DFT results

Task: estimate the DFT-r2SCAN result for Ba2PtSr2 in P4/mmm, No. 123.
Answer: Ba 5d partial density of states at the Fermi level per eV per Ba atom 0.70, Sr 4d partial density of states at the Fermi level per eV per Sr atom 0.68 and Pt 5d partial density of states at the Fermi level per eV per Pt atom 0.053

Q: What does DFT-r2SCAN give for La2RhZn3Ga4 in P-4m2?
A: The La 5d partial density of states at the Fermi level per eV per La atom is 0.87, the La 4f partial density of states at the Fermi level per eV per La atom is 0.093, the Rh 4d partial density of states at the Fermi level per eV per Rh atom is 0.96, the Zn 3d partial density of states at the Fermi level per eV per Zn atom is 0.017, the Ga 4s partial density of states at the Fermi level per eV per Ga atom is 0.047 and the Ga 4p partial density of states at the Fermi level per eV per Ga atom is 0.45.

Task: estimate the DFT-r2SCAN result for BeGe2La in Cmcm, No. 63.
Answer: La 5d partial density of states at the Fermi level per eV per La atom 0.39, La 4f partial density of states at the Fermi level per eV per La atom 0.12, Ge 4s partial density of states at the Fermi level per eV per Ge atom 0.059 and Ge 4p partial density of states at the Fermi level per eV per Ge atom 0.20

Task: estimate the DFT-r2SCAN result for Co6Nb5Ta2 in R-3m, No. 166.
Answer: Ta 5d partial density of states at the Fermi level per eV per Ta atom 0.78, Nb 4d partial density of states at the Fermi level per eV per Nb atom 0.87 and Co 3d partial density of states at the Fermi level per eV per Co atom 0.78

Task: estimate the DFT-r2SCAN result for Co4HfIn in F-43m, No. 216.
Answer: Hf 5d partial density of states at the Fermi level per eV per Hf atom 0.69, Co 3d partial density of states at the Fermi level per eV per Co atom 1.58, In 5s partial density of states at the Fermi level per eV per In atom 0.036 and In 5p partial density of states at the Fermi level per eV per In atom 0.69

Task: estimate the DFT-r2SCAN result for Ho5Rh3 in P63/mcm.
Answer: Ho 5d partial density of states at the Fermi level per eV per Ho atom 0.73 and Rh 4d partial density of states at the Fermi level per eV per Rh atom 0.26

Task: estimate the DFT-r2SCAN result for Sr2PdSi3 in Fmmm.
Answer: Sr 4d partial density of states at the Fermi level per eV per Sr atom 0.30, Pd 4d partial density of states at the Fermi level per eV per Pd atom 0.22 and Si 3p partial density of states at the Fermi level per eV per Si atom 0.36

Task: estimate the DFT-r2SCAN result for MgS6Ta3 in P6322, No. 182.
Answer: Ta 5d partial density of states at the Fermi level per eV per Ta atom 0.77 and S 3p partial density of states at the Fermi level per eV per S atom 0.087

Task: estimate the DFT-r2SCAN result for As2CaTa in R-3m, No. 166.
Answer: Ca 3d partial density of states at the Fermi level per eV per Ca atom 0.16, Ta 5d partial density of states at the Fermi level per eV per Ta atom 1.39, As 4s partial density of states at the Fermi level per eV per As atom 0.008 and As 4p partial density of states at the Fermi level per eV per As atom 0.15

Task: estimate the DFT-r2SCAN result for ScRh3In2 in Cmmm.
Answer: Sc 3d partial density of states at the Fermi level per eV per Sc atom 0.23, Rh 4d partial density of states at the Fermi level per eV per Rh atom 0.32, In 5s partial density of states at the Fermi level per eV per In atom 0.021 and In 5p partial density of states at the Fermi level per eV per In atom 0.17

Task: estimate the DFT-r2SCAN result for AgMg2Pd5 in Pbam, No. 55.
Answer: Pd 4d partial density of states at the Fermi level per eV per Pd atom 0.65 and Ag 4d partial density of states at the Fermi level per eV per Ag atom 0.075

Task: estimate the DFT-r2SCAN result for La5NiGa2 in Pbam.
Answer: La 5d partial density of states at the Fermi level per eV per La atom 0.92, La 4f partial density of states at the Fermi level per eV per La atom 0.10, Ni 3d partial density of states at the Fermi level per eV per Ni atom 0.29, Ga 4s partial density of states at the Fermi level per eV per Ga atom 0.024 and Ga 4p partial density of states at the Fermi level per eV per Ga atom 0.68